First-principles data

With HISS, we obtain for KInO2 (P63/mmc, hexagonal) an electron effective mass m* of 0.34 m0.